Calculated properties

PBEsol+U run on Ag4Zn2Si2Se7S (P1) (remark: doubtful: it includes the strain energy of another functional's geometry) finished: energy of mixing from Ag2ZnSiS4 and Ag2ZnSiSe4 in the Pc structure = 0.142 meV/atom
HSE06 hybrid DFT run on Ag4Zn2Si2Se5S3 (P1) (remark: doubtful: it includes the strain energy of another functional's geometry) finished: energy of mixing from Ag2ZnSiS4 and Ag2ZnSiSe4 in the Pc structure = -0.368 meV/atom